First-principles data

calcium ferrite-type SrIn2O4, point defect Ru_In
functional: the study of a defect (r2SCAN, against HSE06's band edges)
defect formation energy E_f (E_F at midgap, most favorable chemical potentials): -0.11 eV